{"formula": "post-perovskite CaRuO3", "xc": "r²SCAN", "E_form [eV/atom]": -2.07}
{"formula": "Ni3In2Se2 shandite", "xc": "r²SCAN", "E_form [eV/atom]": -0.36}